monoclinic CaSr4Se3S2 in Cm | r²SCAN | hole effective mass mh* harmonically averaged over directions: 0.503 mₑ
rhombohedral CaZrO3 in R3c | GGA-PBEsol | hole effective mass mh* harmonically averaged over directions: 2.030 mₑ | Voigt–Reuss–Hill shear modulus: 75.44 GPa | E_VRH: 194.5 GPa | C11: 285.6 GPa | C12: 126.7 GPa [experiment: CaZrO3 (Pnma): Young's modulus = 180 GPa (ceramic)]
monoclinic C2MgN2S2 in P2_1/c | PBEsol+D3(BJ)+U | hole effective mass mh* harmonically averaged over directions: 2.177 mₑ
monoclinic LiC2N2Br in C2/m | TASK (remark: doubtful) | hole effective mass mh* harmonically averaged over directions: 1.874 mₑ
YCrF6 in Fm-3m | r2SCAN+rVV10 (remark: doubtful) | hole effective mass mh* harmonically averaged over directions: 7.422 mₑ
tetragonal KNa4CuO2Se in P4/mmm | WC (remark: doubtful) | hole effective mass mh* harmonically averaged over directions: 2.097 mₑ
monoclinic Sr2TaNbF14 in Pm | GGA-PBEsol | hole effective mass mh* harmonically averaged over directions: 3.948 mₑ | Voigt–Reuss–Hill shear modulus: 27.26 GPa | E_VRH: 70.05 GPa | maximum zone-centre vibrational frequency of the computational cell: 646.9 cm-1 | formation energy referenced to the P21/m phases of SrTaF7 and SrNbF7: 0.002 meV per atom | ν (Hill average): 0.285
monoclinic ScTaO4 in C2/m | GGA-PBEsol | hole effective mass mh* harmonically averaged over directions: 6.943 mₑ | Voigt–Reuss–Hill shear modulus: 55.16 GPa | E_VRH: 149.7 GPa | ν (Hill average): 0.356 | polycrystalline longitudinal elastic wave velocity vl: 6.467 km/s
orthorhombic Sr2MgSb2 in Cmc2_1 | GGA-PBEsol | hole effective mass mh* harmonically averaged over directions: 0.398 mₑ | Voigt–Reuss–Hill shear modulus: 19.67 GPa | E_VRH: 49.27 GPa | ν (Hill average): 0.253 | polycrystalline longitudinal elastic wave velocity vl: 3.652 km/s
hexagonal RbCsSc2Te4 in P-6m2 | GGA-PBEsol | hole effective mass mh* harmonically averaged over directions: 0.322 mₑ | Voigt–Reuss–Hill shear modulus: 18.71 GPa | E_VRH: 47.02 GPa | C11: 53.05 GPa | C12: 20.39 GPa
monoclinic Fr2Li2Hg2TeSe3 in C2 | vdW-DF-cx | hole effective mass mh* harmonically averaged over directions: 0.392 mₑ
rhombohedral CaAl4As4Se in R3m | optB88-vdW | hole effective mass mh* harmonically averaged over directions: 0.305 mₑ
triclinic ZnAl2SeTe3 in P1 | r²SCAN (remark: doubtful) | hole effective mass mh* harmonically averaged over directions: 0.402 mₑ
Rb2PdCdHgCl8 in Cm | optB86b-vdW (remark: doubtful) | hole effective mass mh* harmonically averaged over directions: 4.437 mₑ
rhombohedral Cd4ZnS3Se2 in R3m | r²SCAN | hole effective mass mh* harmonically averaged over directions: 0.394 mₑ
Ag2CoBr4 in I-42m | r²SCAN | hole effective mass mh* harmonically averaged over directions: 1.613 mₑ | maximum zone-centre vibrational frequency of the computational cell: 236.8 cm-1 | maximum site-projected spin moment: 2.536 μ_B
orthorhombic Na5H4Cl in Immm | HSE (remark: doubtful) | hole effective mass mh* harmonically averaged over directions: 1.780 mₑ
MgHf2O5 in Cmcm | TM (remark: doubtful) | hole effective mass mh* harmonically averaged over directions: 1.028 mₑ
rhombohedral CoIr3Sb4S4 in R3 | r2SCAN+rVV10 | hole effective mass mh* harmonically averaged over directions: 0.484 mₑ
rhombohedral PbCaS2 in R-3m | GGA-PBEsol | hole effective mass mh* harmonically averaged over directions: 0.312 mₑ | Voigt–Reuss–Hill shear modulus: 34.87 GPa | E_VRH: 87.77 GPa | C11: 101.2 GPa | C12: 31.88 GPa
orthorhombic BeHgCdS3 in Imm2 | LMBJ | hole effective mass mh* harmonically averaged over directions: 0.555 mₑ
MgCd4SSe4 in R3m | vdW-DF2 | hole effective mass mh* harmonically averaged over directions: 0.167 mₑ
Ga3BP3Sb in Amm2 | r2SCAN+D3(BJ) | hole effective mass mh* harmonically averaged over directions: 0.217 mₑ
tetragonal Sn2Pb4SiO8 in I-4m2 | r²SCAN | hole effective mass mh* harmonically averaged over directions: 0.864 mₑ | maximum zone-centre vibrational frequency of the computational cell: 833.7 cm-1